Computed values

KTe2O6 [C2/m] by r2SCAN → electrons per atom (filled shells, K 3p) 6.0, band centre from the valence band top (filled shells, K 3p) -11.78 eV, electrons per atom (filled shells, Te 5s) 0.9, band centre from the valence band top (filled shells, Te 5s) -9.82 eV, electrons per atom (filled shells, Te 5p) 1.4, band centre from the valence band top (filled shells, Te 5p) -6.03 eV